DFT results

Calculations on a defect pair of a boron atom occupying a gallium lattice site and a manganese atom occupying a gallium lattice site in wurtzite GaN (charge +1, spin 3/2, about C1 symmetry, nucleus: Ga with 4 N at 1.94 to 1.98 Å, 3.12 Å from the atom with the most spin) with PBEsol on HSE06 geometries yield a ⁶⁹Ga quadrupolar coupling constant CQ of 11.8 MHz and a net unpaired spin inside the atomic Voronoi polyhedron of 0.014 electrons. With HSE06, we obtain for a defect pair of a calcium atom occupying a gallium lattice site and a hafnium atom occupying a gallium lattice site in monoclinic Ga₂O₃ (charge +1, spin 1/2, on the Ga site with 6 O at a mean 2.00 Å and the Ga site with 6 O at a mean 2.00 Å, about C1 symmetry, nucleus: Ga with 6 O at 1.93 to 2.07 Å, 2.07 Å from the atom with the most spin) a ⁶⁹Ga quadrupolar coupling constant CQ of 14.9 MHz, an EFG asymmetry parameter η of 0.63, a net unpaired spin inside the atomic Voronoi polyhedron of -0.005 electrons, a Ns↑ − Ns↓ in the atom's PAW sphere of -0.003 electrons and a p contribution to the site's PAW-sphere spin magnetisation of -0.005 electrons.